Relaxed structures from a DFT study of interstitial O near the interface of Si4O5N2 on Si(001)

They can include metastable forms and reference structures, such as a clean host or a free molecule. Learned potentials proposed many of the starting structures, and made any amorphous part.

A periodic cell (H6N22O55Si154, charge -2), relaxed in r2SCAN:
237
Lattice="11.5491 0 0 0 11.5491 0 -0.5436 -0.5228 28.8671" pbc="T T T"
O 0.41 11.404 0.307
O 3.317 11.36 0.307
Si 10.314 11.464 0.482
Si 2.222 3.628 0.63
Si 9.348 3.925 0.591
O 5.174 6.072 0.581
Si 4.608 7.591 0.603
Si 4.964 11.29 0.57
Si 5.243 3.339 0.845
Si 9.578 7.566 0.883
Si 2.305 7.64 0.959
Si 1.863 11.397 1.105
Si 9.582 1.841 1.799
O 5.58 8.121 1.805
Si 5.513 5.304 2.03
Si 1.827 5.587 2.003
Si 9.575 9.635 1.955
Si 5.507 1.485 2.116
Si 1.851 1.879 2.206
Si 9.453 5.646 2.175
Si 1.835 9.456 2.349
Si 5.554 9.71 2.252
Si 7.604 1.754 3.249
Si 11.37 1.887 3.4
Si 11.439 5.603 3.42
Si 7.452 5.678 3.378
Si 7.631 9.689 3.375
Si 3.678 5.605 3.493
Si 11.359 9.485 3.502
Si 3.711 1.754 3.607
Si 3.705 9.594 3.712
Si 7.522 3.7 4.699
Si 7.51 7.651 4.701
Si 11.376 -0.076 4.777
Si 7.592 -0.035 4.809
Si 11.393 3.732 4.845
Si 11.371 7.531 4.811
Si 3.711 3.716 4.896
Si 3.709 7.547 4.868
Si 3.645 -0.076 5.032
Si 9.415 7.551 6.136
Si 1.676 -0.102 6.249
Si 5.66 -0.107 6.21
Si 9.483 -0.094 6.188
Si 1.757 3.698 6.226
Si 5.661 3.699 6.192
Si 9.424 3.718 6.152
Si 1.745 7.552 6.188
Si 5.649 7.575 6.182
Si 5.646 5.638 7.55
Si 9.414 5.639 7.54
Si 1.707 9.486 7.539
Si 9.441 9.49 7.514
Si 1.724 1.792 7.608
Si 5.628 1.785 7.579
Si 9.451 1.804 7.567
Si 1.744 5.637 7.576
Si 5.614 9.496 7.551
Si 3.679 1.751 8.917
Si 7.529 1.757 8.947
Si 3.693 5.629 8.918
Si 11.348 5.627 8.927
Si 3.644 9.492 8.875
Si 7.529 9.488 8.917
Si 11.351 9.482 8.909
Si 11.36 1.776 8.959
Si 7.525 5.624 8.957
Si -0.189 -0.17 10.319
Si 3.645 -0.176 10.288
Si 7.506 -0.167 10.332
Si -0.191 3.686 10.302
Si 3.669 3.668 10.264
Si 7.502 3.671 10.293
Si -0.19 7.578 10.278
Si 3.644 7.588 10.262
Si 7.512 7.575 10.29
Si 1.755 3.635 11.643
Si 9.42 3.617 11.634
Si 5.559 7.637 11.626
Si 9.444 7.586 11.639
Si 1.747 -0.198 11.698
Si 5.54 -0.186 11.679
Si 9.439 -0.18 11.696
Si 5.568 3.657 11.65
Si 1.726 7.54 11.666
Si 9.456 5.59 12.855
Si 5.496 5.668 12.868
Si 5.518 1.722 13.045
Si 1.727 5.561 12.973
Si 1.72 1.726 13.068
Si 9.419 1.726 13.079
Si 1.77 9.432 13.105
Si 5.578 9.493 13.137
Si 9.424 9.465 13.096
Si 7.481 5.732 14.05
Si -0.239 5.4 14.266
Si 3.649 5.641 14.341
Si 7.441 1.665 14.396
Si -0.187 9.385 14.438
Si -0.199 1.654 14.462
Si 3.621 1.753 14.479
Si 7.522 9.582 14.535
Si 3.671 9.417 14.565
Si 7.284 3.805 15.279
Si -0.165 7.313 15.56
Si 7.48 7.495 15.602
Si 11.243 3.56 15.843
Si 3.55 3.762 15.766
Si -0.202 -0.274 15.859
Si 3.641 -0.161 15.88
Si 3.671 7.425 15.928
Si 7.573 -0.069 16.087
Si 9.011 3.773 16.754
Si 5.577 4.378 16.796
Si 9.429 6.999 16.784
Si 5.735 6.732 16.967
Si 1.612 6.839 17.02
Si 1.641 4.299 17.112
Si 1.684 0.001 17.196
H 1.687 1.499 17.212
Si 5.51 -0.131 17.339
N 9.234 5.338 17.409
Si 9.639 -0.103 17.517
O 8.235 2.656 17.753
O 5.257 10.015 18.21
O 5.99 3.859 18.327
O 1.27 7.796 18.305
N 9.72 7.534 18.398
O 9.396 10.103 18.368
N 5.591 1.242 18.459
O 1.892 3.535 18.542
O 6.253 6.856 18.516
O 10.174 0.998 18.625
Si 6.842 2.503 18.614
Si 9.674 5.918 18.949
O 11.114 5.338 19.416
Si 9.383 8.856 19.421
Si 1.742 -0.258 19.607
O 3.326 8.562 19.587
Si 4.345 9.823 19.583
N 3.493 -0.218 19.694
Si 4.478 1.202 19.835
Si 1.696 8.295 19.808
Si 7.126 6.981 19.893
N 0.974 1.332 20.04
Si 1.853 2.873 20.043
N 7.755 8.589 19.962
O 7.37 2.266 20.11
N 8.466 5.829 20.132
Si 10.793 1.147 20.162
N 1.099 9.834 20.319
N 3.445 2.439 20.559
O 7.489 -0.357 20.723
O 1.334 6.925 20.704
O 10.347 8.918 20.689
Si 0.414 5.544 20.802
O 5.378 9.597 20.801
O 10.101 2.41 20.934
H 6.132 6.746 20.94
O 10.45 -0.147 21.027
O 1.278 4.138 20.953
Si 6.989 9.678 21.016
Si 7.026 1.117 21.233
N 5.349 1.112 21.365
Si 8.997 5.543 21.747
Si -0.295 10.088 21.668
N 10.732 5.633 22.007
Si 3.893 1.634 22.114
H 2.927 0.554 22.217
Si 9.216 2.601 22.3
O 8.535 4.071 22.253
O 7.974 1.555 22.464
O 8.119 6.653 22.543
O 0.928 11.004 22.55
O 7.311 9.25 22.552
O 10.552 9.593 23.089
O 5.684 7.398 23.347
Si 7.266 7.808 23.278
O 4.034 2.192 23.648
O 10.154 2.435 23.594
Si 11.079 5.951 23.676
O -0.254 7.489 23.927
H 1.109 4.219 24.021
Si 1.153 -0.427 24.137
H 7.081 4.447 24.313
N 0.928 5.172 24.307
O 3.287 8.142 24.252
O 9.679 5.538 24.424
O 2.664 0.079 24.502
Si 4.737 7.547 24.649
Si 10.905 8.942 24.657
O 0.198 0.729 24.801
Si 3.699 1.21 24.948
N 7.889 7.796 24.87
N 0.946 9.609 24.902
Si 10.527 1.744 25.009
N 7.144 5.005 25.154
Si 8.438 6.131 25.274
O 5.056 0.48 25.44
O 4.637 6.079 25.384
Si 2.174 8.579 25.393
O 9.81 9.99 25.391
O 9.258 1.002 25.686
N 5.422 8.672 25.77
Si 1.384 5.589 25.924
O 10.942 2.952 25.998
O 1.822 7.128 26.037
Si 7.112 8.895 25.981
N 7.314 10.617 26.017
O 3.099 2.102 26.155
Si 5.784 5.21 26.164
Si 8.968 11.043 26.213
O 10.823 7.994 26.259
O 2.549 4.614 26.516
O 2.959 9.388 26.57
Si 6.008 -0.006 26.665
N 5.166 3.741 26.831
N 8.909 6.199 26.898
N 0.041 5.4 26.998
Si 3.465 3.404 27.058
Si 4.454 9.151 27.09
Si 10.507 6.756 27.196
O 6.562 1.335 27.407
Si -0.375 3.781 27.352
O 6.333 6.091 27.425
O 7.488 8.439 27.506
N 5.095 10.591 27.831
O 9.226 11.032 27.841
Si 7.685 6.857 27.888
Si 6.14 2.815 27.953
O 0.775 2.963 28.16
O 4.397 7.96 28.184
O 9.972 3.714 28.407
O 7.489 3.523 28.497
H 1.271 7.353 28.459
N 3.239 3.046 28.765
O 10.422 7.097 28.827

A periodic cell (H6N22O55Si154), relaxed in r2SCAN:
237
Lattice="11.5491 0 0 0 11.5491 0 -0.5436 -0.5228 28.8671" pbc="T T T"
O 10.954 7.345 0.194
O 0.428 11.376 0.31
O 3.337 11.354 0.326
Si 10.335 11.447 0.509
Si 9.342 3.898 0.617
O 5.194 6.059 0.603
Si 4.979 11.29 0.633
Si 2.211 3.6 0.651
Si 4.614 7.57 0.652
Si 5.232 3.325 0.869
Si 9.503 7.488 1.022
Si 2.308 7.616 1.004
Si 1.879 11.378 1.125
Si 9.582 1.817 1.816
O 5.578 8.102 1.853
Si 1.804 5.559 2.018
Si 9.572 9.615 1.972
Si 5.5 5.28 2.059
Si 5.505 1.483 2.152
Si 1.851 1.858 2.224
Si 9.398 5.564 2.262
Si 5.555 9.695 2.296
Si 1.841 9.443 2.373
Si 7.604 1.739 3.27
Si 11.37 1.873 3.413
Si 7.407 5.633 3.44
Si 11.425 5.585 3.441
Si 7.635 9.674 3.397
Si 3.658 5.581 3.505
Si 11.361 9.471 3.513
Si 3.704 1.743 3.631
Si 3.703 9.582 3.74
Si 7.505 3.663 4.739
Si 7.505 7.633 4.716
Si 7.591 -0.049 4.824
Si 11.365 7.518 4.819
Si 11.372 11.46 4.782
Si 3.703 3.702 4.913
Si 11.387 3.716 4.858
Si 3.702 7.528 4.874
Si 3.641 -0.087 5.049
Si 9.413 7.538 6.139
Si 9.484 -0.105 6.192
Si 1.749 3.685 6.235
Si 5.646 3.674 6.213
Si 9.421 3.703 6.162
Si 1.74 7.54 6.188
Si 5.641 7.56 6.185
Si 5.658 11.429 6.216
Si 1.669 -0.113 6.252
Si 5.644 5.626 7.547
Si 9.416 5.629 7.537
Si 1.703 9.475 7.533
Si 5.609 9.482 7.547
Si 9.441 9.479 7.51
Si 1.717 1.778 7.607
Si 5.62 1.764 7.587
Si 9.452 1.791 7.567
Si 1.739 5.628 7.573
Si 3.67 1.736 8.909
Si 7.529 1.746 8.934
Si 3.69 5.622 8.905
Si 7.526 5.619 8.942
Si 11.347 5.621 8.921
Si 3.64 9.483 8.863
Si 7.529 9.478 8.903
Si 11.35 9.473 8.9
Si 11.358 1.767 8.954
Si 3.666 3.659 10.238
Si 3.644 7.581 10.243
Si -0.19 -0.178 10.305
Si 3.641 -0.187 10.273
Si 7.508 -0.175 10.311
Si -0.19 3.681 10.285
Si 7.506 3.665 10.263
Si -0.189 7.572 10.267
Si 7.515 7.568 10.272
Si 5.544 -0.189 11.648
Si 1.758 3.629 11.618
Si 9.418 3.617 11.603
Si 5.572 3.656 11.603
Si 1.731 7.533 11.645
Si 5.563 7.635 11.598
Si 9.444 7.582 11.62
Si 1.746 -0.202 11.677
Si 9.437 -0.182 11.672
Si 9.454 5.584 12.826
Si 5.499 5.658 12.82
Si 1.733 5.552 12.943
Si 1.725 1.724 13.04
Si 5.528 1.73 12.991
Si 9.419 1.731 13.04
Si 1.778 9.429 13.073
Si 5.586 9.494 13.1
Si 9.421 9.466 13.067
Si 7.474 5.724 14.007
Si -0.237 5.383 14.224
Si 7.441 1.688 14.346
Si 3.664 5.631 14.293
Si -0.204 1.663 14.417
Si 3.646 1.77 14.421
Si -0.182 9.371 14.389
Si 3.684 9.422 14.521
Si 7.522 9.587 14.504
Si 7.291 3.813 15.259
Si -0.173 7.302 15.504
Si 7.458 7.49 15.55
Si 3.572 3.76 15.728
Si -0.21 -0.28 15.789
Si 3.7 -0.139 15.812
Si -0.296 3.555 15.817
Si 3.688 7.427 15.859
Si 7.564 -0.036 16.027
Si 9.024 3.77 16.726
Si 9.406 6.967 16.692
Si 5.585 4.388 16.773
Si 5.725 6.734 16.932
Si 1.636 6.82 16.906
Si 1.713 0.138 17.022
H 1.694 1.637 17.023
Si 1.666 4.316 17.055
Si 5.533 -0.077 17.322
Si 9.619 -0.055 17.41
N 9.237 5.333 17.396
O 8.245 2.672 17.747
O 1.333 7.78 18.211
O 5.308 10.082 18.227
O 6.007 3.904 18.322
N 9.635 7.569 18.302
O 9.328 10.2 18.352
O 10.205 1.066 18.492
N 5.597 1.297 18.451
O 1.949 3.659 18.542
O 6.214 6.861 18.5
Si 6.854 2.546 18.6
Si 9.635 5.968 18.917
Si 9.208 8.874 19.258
Si 1.796 -0.099 19.362
O 11.079 5.453 19.451
O 3.376 8.629 19.558
Si 4.377 9.908 19.574
N 3.503 -0.142 19.66
Si 1.772 8.321 19.662
Si 4.492 1.281 19.825
N 1.002 1.44 19.936
Si 7.061 6.994 19.878
N 7.656 8.627 19.929
Si 10.829 1.262 19.999
Si 1.879 2.995 20.028
N 1.11 9.925 19.995
O 7.376 2.296 20.102
N 8.453 5.903 20.132
N 3.443 2.499 20.589
O 10.219 8.886 20.551
O 1.339 7.059 20.664
O 7.508 -0.331 20.772
O 10.543 -0.094 20.827
Si 0.409 5.678 20.806
O 5.349 9.688 20.847
O 10.125 2.433 20.878
H 6.09 6.761 20.948
O 1.267 4.255 20.952
Si 6.962 9.715 21.039
Si -0.285 10.03 20.98
Si 7.03 1.161 21.231
N 5.348 1.153 21.364
Si 9.014 5.626 21.738
N 10.748 5.873 22.045
Si 3.886 1.649 22.12
H 2.905 0.57 22.217
O 8.659 4.122 22.227
Si 9.266 2.627 22.263
O 7.999 1.616 22.446
O 8.094 6.667 22.571
O 7.344 9.249 22.556
O 0.045 9.789 22.581
O 1.09 10.829 22.756
Si 7.256 7.821 23.318
O 5.668 7.445 23.382
O 10.222 2.383 23.541
O 4.025 2.155 23.672
Si 10.994 6.152 23.74
H 1.273 4.678 23.785
O 10.878 7.715 24.175
N 0.896 5.445 24.327
O 3.276 8.138 24.348
H 7.122 4.41 24.381
Si 1.188 11.07 24.407
O 9.665 5.533 24.459
O 2.692 0.041 24.616
Si 4.75 7.553 24.708
O 0.173 0.677 24.87
N 7.878 7.79 24.916
Si 3.74 1.204 25
Si 10.516 1.741 24.995
N 7.155 4.998 25.202
N 0.939 9.566 25.158
Si 8.434 6.129 25.331
O 4.647 6.078 25.413
Si 10.971 8.814 25.366
O 9.842 9.967 25.419
O 5.093 0.469 25.471
Si 2.249 8.556 25.55
O 9.24 0.97 25.62
N 5.429 8.674 25.825
O 10.923 2.936 25.987
Si 1.386 5.602 25.98
Si 7.112 8.881 26.036
N 7.33 10.601 26.044
O 3.116 2.085 26.19
Si 5.788 5.202 26.204
O 1.819 7.139 26.195
Si 8.958 11.054 26.248
O 2.543 4.58 26.463
Si 6.032 -0.007 26.715
O 3.013 9.412 26.677
O 10.928 8.029 26.785
N 5.165 3.738 26.855
N 0.047 5.34 27.033
N 8.931 6.228 26.951
Si 3.466 3.4 27.085
Si 4.513 9.151 27.183
O 6.597 1.344 27.42
Si -0.374 3.709 27.376
O 6.348 6.102 27.442
Si 10.512 6.604 27.45
O 7.508 8.44 27.556
O 9.281 -0.505 27.839
N 5.147 10.595 27.893
Si 6.141 2.812 27.988
Si 7.684 6.858 27.96
O 0.779 2.893 28.159
O 4.437 7.937 28.234
O 9.962 3.683 28.412
O 7.487 3.535 28.516
H 1.252 7.342 28.515
N 3.23 3.056 28.78

A periodic cell (H6N22O55Si154), relaxed in r2SCAN:
237
Lattice="11.5491 0 0 0 11.5491 0 -0.5436 -0.5228 28.8671" pbc="T T T"
O 10.973 7.33 0.224
O 3.223 11.268 0.246
O 0.331 11.343 0.276
Si 4.867 11.186 0.537
Si 10.243 11.44 0.518
Si 2.203 3.524 0.623
Si 9.32 3.829 0.647
O 5.093 5.987 0.572
Si 4.536 7.509 0.591
Si 5.214 3.262 0.871
Si 9.512 7.453 1.043
Si 2.25 7.572 1.011
Si 1.788 11.324 1.083
O 5.596 8.077 1.697
Si 9.557 1.782 1.867
Si 5.445 5.243 2.036
Si 1.769 5.499 1.997
Si 9.523 9.591 1.973
Si 5.456 1.387 2.1
Si 1.817 1.799 2.204
Si 5.505 9.641 2.217
Si 9.338 5.526 2.269
Si 1.779 9.409 2.362
Si 7.547 1.705 3.259
Si 11.358 1.847 3.431
Si 11.388 5.545 3.427
Si 7.347 5.625 3.431
Si 7.571 9.654 3.373
Si 3.617 5.548 3.493
Si 11.314 9.459 3.518
Si 3.679 1.694 3.604
Si 3.671 9.543 3.695
Si 7.466 3.648 4.722
Si 7.463 7.625 4.71
Si 7.559 -0.073 4.815
Si 11.336 7.494 4.805
Si 11.358 11.441 4.796
Si 3.684 3.666 4.892
Si 11.371 3.699 4.865
Si 3.673 7.505 4.857
Si 3.63 11.421 5.027
Si 9.394 3.7 6.149
Si 9.386 7.538 6.128
Si 9.46 -0.107 6.187
Si 1.741 3.68 6.232
Si 5.621 3.672 6.206
Si 1.717 7.538 6.178
Si 5.609 7.564 6.183
Si 5.637 11.426 6.214
Si 1.667 11.427 6.252
Si 5.63 5.631 7.542
Si 9.401 5.632 7.528
Si 1.698 9.474 7.536
Si 9.432 9.482 7.506
Si 1.719 1.78 7.606
Si 5.61 1.77 7.585
Si 9.439 1.797 7.562
Si 1.737 5.631 7.568
Si 5.598 9.488 7.551
Si 3.671 1.766 8.919
Si 7.523 1.77 8.936
Si 11.355 1.788 8.947
Si 3.686 5.646 8.91
Si 7.518 5.64 8.939
Si 11.343 5.64 8.912
Si 3.636 9.508 8.872
Si 7.525 9.5 8.904
Si 11.346 9.495 8.9
Si 3.654 7.609 10.25
Si 3.653 -0.152 10.281
Si -0.181 -0.147 10.306
Si 7.516 -0.146 10.314
Si -0.181 3.708 10.284
Si 3.677 3.693 10.256
Si 7.513 3.695 10.269
Si -0.18 7.596 10.265
Si 7.523 7.594 10.272
Si 1.766 3.68 11.631
Si 5.59 3.708 11.625
Si 9.432 3.665 11.61
Si 1.743 7.578 11.648
Si 9.457 7.624 11.62
Si 5.577 7.682 11.603
Si 1.759 -0.148 11.682
Si 5.56 -0.138 11.659
Si 9.449 -0.134 11.676
Si 9.478 5.636 12.838
Si 5.533 5.721 12.843
Si 5.56 1.785 13.013
Si 9.442 1.784 13.05
Si 1.756 5.61 12.959
Si 1.746 1.778 13.056
Si 1.806 9.485 13.071
Si 5.614 9.547 13.106
Si 9.447 9.515 13.066
Si 7.512 5.807 14.036
Si -0.212 5.469 14.244
Si 3.696 5.703 14.31
Si -0.183 1.736 14.435
Si 3.675 1.838 14.438
Si 7.479 1.763 14.376
Si -0.149 9.45 14.385
Si 3.714 9.484 14.525
Si 7.556 9.655 14.507
Si 7.331 3.898 15.288
Si -0.115 7.4 15.517
Si 7.529 7.582 15.586
Si 3.618 3.839 15.747
Si -0.178 -0.212 15.801
Si 3.74 -0.077 15.818
Si -0.257 3.645 15.827
Si 3.74 7.504 15.88
Si 7.624 0.022 16.043
Si 9.082 3.91 16.737
Si 5.628 4.477 16.81
Si 9.497 7.139 16.76
Si 1.686 6.925 16.936
Si 1.75 0.2 17.025
H 1.732 1.699 17.029
Si 5.792 6.83 16.961
Si 1.707 4.41 17.058
Si 5.591 -0.014 17.309
N 9.326 5.48 17.396
Si 9.683 0.011 17.457
O 8.312 2.815 17.766
O 1.369 7.897 18.234
O 5.389 10.146 18.224
N 5.66 1.38 18.415
O 6.05 3.984 18.358
N 9.787 7.697 18.398
O 10.26 1.211 18.461
O 1.991 3.738 18.537
O 6.311 7 18.517
O 9.451 10.299 18.458
Si 6.917 2.628 18.596
Si 9.751 6.064 18.925
Si 1.855 -0.014 19.364
O -0.367 5.505 19.449
Si 9.387 8.992 19.417
N 3.574 -0.067 19.61
O 3.422 8.713 19.555
Si 4.444 9.975 19.562
Si 1.815 8.425 19.694
Si 4.555 1.357 19.781
N 1.048 1.53 19.944
Si 7.178 7.077 19.89
Si 10.862 1.397 19.981
Si 1.944 3.072 20.018
N 7.811 8.691 20.032
O 7.446 2.308 20.083
N 8.544 5.956 20.101
N 1.194 10.04 20.074
N 3.502 2.559 20.558
O 1.398 7.144 20.681
O 10.523 0.034 20.753
Si 0.5 5.741 20.811
O 10.377 9.081 20.759
O 5.416 9.723 20.832
O 7.567 -0.298 20.855
O 10.17 2.554 20.899
O 1.374 4.335 20.961
H 6.211 6.816 20.956
Si 7.02 9.749 21.106
Si -0.137 10.298 21.143
Si 7.064 1.202 21.23
N 5.386 1.199 21.329
Si 9.109 5.682 21.694
N 10.829 5.882 22.038
H 2.933 0.556 22.079
Si 3.902 1.653 22.065
Si 9.244 2.734 22.25
O 8.628 4.221 22.186
O 7.998 1.705 22.446
O 8.338 6.814 22.528
O 7.311 9.273 22.647
O 0.425 10.71 22.613
Si 7.388 7.804 23.335
O 5.892 7.172 23.353
O 3.971 2.096 23.635
O 10.098 2.549 23.599
H 1.444 4.902 23.67
Si 10.997 6.149 23.745
Si 0.876 -0.405 24.124
O 3.485 7.603 24.146
O 1.46 8.881 24.141
O 10.755 7.715 24.168
O 2.416 0.077 24.324
N 0.874 5.404 24.338
H 7.208 4.32 24.425
O 9.706 5.475 24.472
O -0.004 0.779 24.744
Si 4.952 7.235 24.657
Si 3.562 1.079 24.885
Si 10.33 1.794 25.001
N 7.94 7.715 24.958
N 0.612 9.724 25.022
Si 2.443 8.199 25.218
N 7.279 4.838 25.291
O 4.872 0.246 25.363
O 4.787 5.809 25.407
Si 8.489 6.043 25.374
Si 10.795 8.783 25.39
O 9.072 0.944 25.576
O 9.67 9.914 25.568
N 5.448 8.448 25.779
Si 1.396 5.497 25.981
Si 7.096 8.779 26.049
N 7.199 10.512 26.028
O 3.062 1.955 26.144
O 10.716 2.897 26.098
O 1.908 7.016 26.171
Si 5.894 5.005 26.274
O 3.014 9.289 26.258
Si 8.788 11.064 26.288
O 2.547 4.453 26.425
Si 5.84 -0.148 26.62
O 10.963 7.97 26.779
N 5.176 3.573 26.862
Si 3.461 3.261 27.042
N 8.967 6.177 26.994
Si 4.402 8.995 27.025
N 0.066 5.286 27.054
O 6.412 1.17 27.366
Si -0.413 3.675 27.433
O 6.394 5.94 27.52
Si 10.546 6.564 27.483
O 7.467 8.355 27.58
N 4.981 10.434 27.785
O 9.111 -0.427 27.881
Si 6.123 2.645 27.997
Si 7.701 6.782 27.993
O 0.76 2.816 28.134
O 4.208 7.81 28.093
O 7.548 3.282 28.427
H 1.236 7.309 28.507
O 10.014 3.739 28.571
N 3.222 2.945 28.747

A periodic cell (H6N22O55Si154, charge +1, net moment 1 μB), relaxed in r2SCAN:
237
Lattice="11.5491 0 0 0 11.5491 0 -0.5436 -0.5228 28.8671" pbc="T T T"
O 10.92 7.357 0.147
O 3.306 11.335 0.343
O 0.393 11.357 0.324
Si 10.295 11.425 0.481
Si 2.205 3.57 0.615
Si 9.307 3.875 0.579
O 5.153 6.04 0.596
Si 4.58 7.555 0.633
Si 4.955 11.271 0.598
Si 5.216 3.304 0.806
Si 9.474 7.469 0.978
Si 2.277 7.601 0.997
Si 1.846 11.361 1.12
Si 9.558 1.803 1.811
O 5.566 8.096 1.82
Si 5.475 5.255 2.035
Si 1.79 5.537 2.014
Si 9.541 9.591 1.966
Si 5.493 1.477 2.129
Si 1.833 1.85 2.228
Si 9.371 5.55 2.238
Si 5.535 9.678 2.285
Si 1.815 9.42 2.383
Si 7.585 1.73 3.262
Si 11.35 1.867 3.405
Si 7.387 5.623 3.424
Si 11.401 5.564 3.421
Si 7.612 9.668 3.398
Si 3.643 5.56 3.496
Si 11.331 9.47 3.509
Si 3.698 1.731 3.614
Si 3.683 9.57 3.736
Si 7.494 3.662 4.737
Si 7.491 7.626 4.714
Si 7.58 -0.052 4.828
Si 11.356 7.507 4.812
Si 11.362 11.455 4.793
Si 3.693 3.69 4.915
Si 11.373 3.712 4.862
Si 3.696 7.512 4.875
Si 3.641 11.451 5.051
Si 9.404 7.541 6.134
Si 5.654 -0.113 6.226
Si 9.472 -0.097 6.2
Si 1.742 3.682 6.235
Si 5.638 3.674 6.214
Si 9.411 3.704 6.164
Si 1.733 7.539 6.185
Si 5.633 7.563 6.187
Si 1.668 -0.109 6.258
Si 9.417 5.635 7.536
Si 1.711 9.475 7.543
Si 9.441 9.483 7.513
Si 1.721 1.785 7.621
Si 5.618 1.776 7.603
Si 9.449 1.801 7.579
Si 1.738 5.629 7.575
Si 5.636 5.63 7.551
Si 5.61 9.489 7.556
Si 3.673 1.754 8.933
Si 3.69 5.634 8.914
Si 7.528 5.635 8.94
Si 11.348 5.633 8.923
Si 3.648 9.495 8.882
Si 7.532 9.49 8.911
Si 11.352 9.486 8.904
Si 7.53 1.762 8.952
Si 11.358 1.779 8.964
Si -0.179 -0.164 10.312
Si 3.652 -0.168 10.295
Si 7.516 -0.161 10.322
Si -0.181 3.699 10.295
Si 3.672 3.685 10.265
Si 7.514 3.695 10.274
Si -0.178 7.583 10.269
Si 3.654 7.588 10.258
Si 7.524 7.579 10.276
Si 9.429 3.647 11.62
Si 1.759 3.663 11.646
Si 5.591 3.694 11.632
Si 5.581 7.648 11.616
Si 9.457 7.601 11.627
Si 1.751 -0.178 11.698
Si 5.56 -0.172 11.673
Si 9.45 -0.166 11.682
Si 1.739 7.558 11.658
Si 9.479 5.614 12.849
Si 5.51 5.693 12.869
Si 5.555 1.766 13.005
Si 9.429 1.754 13.044
Si 1.745 5.593 12.97
Si 1.736 1.754 13.057
Si 1.796 9.45 13.088
Si 5.603 9.505 13.115
Si 9.443 9.481 13.074
Si 7.511 5.758 14.06
Si -0.219 5.445 14.281
Si 3.665 5.686 14.347
Si -0.203 1.707 14.439
Si 7.47 1.691 14.387
Si 3.669 1.82 14.433
Si -0.164 9.399 14.415
Si 3.703 9.438 14.543
Si 7.549 9.597 14.519
Si 7.294 3.828 15.273
Si -0.123 7.357 15.578
Si 7.507 7.528 15.604
Si -0.192 -0.242 15.788
Si 3.755 -0.103 15.788
Si -0.262 3.606 15.84
Si 3.579 3.805 15.757
Si 3.689 7.474 15.935
Si 7.608 -0.056 16.058
Si 9.042 3.811 16.751
Si 5.604 4.422 16.807
Si 9.465 7.038 16.81
Si 1.759 0.244 16.94
H 1.71 1.742 16.873
Si 5.755 6.782 16.975
Si 1.69 4.383 17.128
Si 1.638 6.902 17.074
Si 5.562 -0.1 17.341
N 9.238 5.377 17.4
Si 9.683 -0.097 17.486
O 8.277 2.71 17.756
O 5.295 10.042 18.191
O 6.028 3.905 18.332
N 5.65 1.29 18.434
N 9.759 7.547 18.437
O 1.297 7.822 18.363
O 9.448 10.125 18.368
O 10.211 1.06 18.522
O 6.269 6.922 18.518
Si 6.887 2.551 18.616
O 1.993 3.701 18.582
Si 9.658 5.917 18.969
Si 1.858 0.009 19.27
Si 9.402 8.887 19.432
O 11.034 5.23 19.462
N 3.551 -0.139 19.599
O 3.369 8.605 19.632
Si 4.369 9.867 19.57
N 1.076 10.107 19.713
Si 4.54 1.266 19.81
N 1.025 1.453 19.883
Si 7.122 7.032 19.907
Si 1.764 8.228 19.923
Si 1.9 2.951 20.039
N 7.791 8.628 19.991
Si 10.856 1.194 20.053
O 7.392 2.296 20.116
N 8.437 5.861 20.137
O 1.548 6.602 20.486
N 3.479 2.471 20.561
O 10.376 8.969 20.728
O 7.554 -0.328 20.772
O 10.614 -0.163 20.835
Si 0.428 5.486 20.789
O 5.411 9.684 20.795
O 10.128 2.383 20.898
O 1.196 4.042 21.045
H 6.118 6.83 20.951
Si 7.016 9.717 21.044
Si 7.051 1.147 21.243
Si 0.049 10.05 21.182
N 5.369 1.118 21.355
O 1.28 8.81 21.414
Si 9.011 5.587 21.738
N 10.749 5.819 22.007
H 2.907 0.5 22.119
Si 3.882 1.59 22.082
O 8.648 4.092 22.236
Si 9.269 2.599 22.271
O 7.991 1.603 22.472
O 8.102 6.644 22.574
O 7.33 9.245 22.578
O 0.467 10.724 22.688
Si 7.244 7.799 23.302
O 5.656 7.417 23.361
O 3.969 2.071 23.642
O 10.205 2.378 23.562
H 1.396 4.878 23.688
Si 10.977 6.167 23.682
O 10.787 7.756 24.026
Si 1.001 10.988 24.178
H 7.1 4.38 24.343
N 0.87 5.477 24.312
O 3.243 8.099 24.317
O 2.534 -0.028 24.403
O 9.681 5.542 24.468
Si 4.715 7.519 24.669
O 0.12 0.618 24.871
Si 3.597 1.076 24.914
N 7.844 7.753 24.913
Si 10.485 1.692 24.99
N 0.882 9.51 25.062
N 7.135 4.957 25.172
Si 8.41 6.096 25.303
Si 10.914 8.781 25.28
O 4.935 0.314 25.429
O 4.615 6.037 25.37
O 9.789 9.937 25.395
Si 2.198 8.54 25.496
O 9.185 0.947 25.618
N 5.384 8.627 25.811
O 10.876 2.88 26.008
Si 1.365 5.595 25.955
Si 7.066 8.839 26.018
N 7.276 10.561 26.021
O 3.049 1.993 26.135
Si 5.754 5.164 26.154
O 1.826 7.124 26.211
Si 8.906 11.025 26.218
O 2.499 4.524 26.417
Si 5.948 -0.064 26.645
O 2.958 9.418 26.621
O 10.882 7.956 26.678
N 5.12 3.693 26.794
N 8.884 6.172 26.939
Si 3.421 3.325 26.997
N 0.028 5.312 27.018
Si 4.445 9.122 27.14
O 6.509 1.302 27.326
Si -0.399 3.685 27.359
O 6.299 6.045 27.423
Si 10.471 6.566 27.401
O 7.457 8.398 27.546
O 9.236 11.002 27.823
Si 6.107 2.771 27.908
Si 7.634 6.813 27.926
N 5.099 10.553 27.872
O 0.743 2.861 28.159
O 4.357 7.922 28.212
O 9.962 3.694 28.437
O 7.472 3.455 28.452
H 1.214 7.339 28.514
N 3.209 3.007 28.728
